{"formula": "MgCdZn3S5", "sg": "R3m", "case": "+2% biaxial strain in the (0001) plane, other dimensions held", "xc": "PBEsol", "remark": "without LO-TO splitting", "ω_max(Γ) [cm⁻¹]": 373}
{"formula": "Cd1 Ga6 Zn1", "sg": "P4/mmm, no. 123", "xc": "PBEsol", "remark": "without LO-TO splitting", "ω_max(Γ) [cm⁻¹]": 155}